First-principles data

PBE predicts that CdZn2O3 in Cmc21, #36 (remark: doubtful: the gap is so narrow that the bands may be inverted) has a CBM effective mass of 0.06 m₀.

PBEsol gives an atomically thin sheet of WMoSe4 in Pmmn, #59 (2 ML) an ionization potential of 5.14 eV.

PBE+D3 predicts that Ga2PAs in P3m1, #156 has a volume per atom of 22.0 Å³ per atom.

PBE gives substitutional C on the N site in Ge3N4 in I-43d, #220 (site fraction 1/16) a cell parameter a of 6.897 angstrom, a mean dopant–neighbour distance over the 3 closest atoms of 1.917 angstrom and a change in cell volume per atom of 1.046 %.

r2SCAN gives HCdOCl in P63mc a cell parameter a of 3.687 angstrom and a unit cell dimension c of 10.27 angstrom. In experiments on HCdOCl (P63mc), a = 3.67, c = 10.29 Å (E0_3 type).

LDA gives substitutional Ta on the Mo site (site 4 of 4) in Mo4S5Te3 in P3m1, #156 (site fraction 1/16) (remark: doubtful: it includes the strain energy of another functional's geometry) an energy of substitution of -0.08 eV.

PBEsol gives a (100)-oriented Pd5Cu2 surface in C2/m, #12 (10.9 Å thick film) a mean density of states in a window of roughly ±0.2 eV centred on E_F of 1.348 states/eV per atom.

PBE predicts that a (10-10)-oriented epsilon-TaN surface in P-62m, #189 (16.6 Å thick film) has a specific surface energy of 2.66 J m-2.

r2SCAN predicts that rutile SnO2 in P42/mnm has a ΔE_f of -1.90 eV atom⁻¹. Measurements on SnO2 (P42/mnm) find a formation enthalpy of -580.7 kJ/mol (tetragonal, 298 K).

LDA gives zinc-blende GaSb in F-43m, #216 a volume per atom of 27.8 Å³ per atom.

PBEsol predicts that a thin film exposing the (100) face of SiO2 (thickness ≈ 8 Å, Se substituted for the outermost O) has an electron affinity χ of 2.38 eV.

MACE-MPA-0 (machine-learned potential) predicts that SrCaMg2O8 in P-1 has a volume per atom of 12.0 Å³ per atom.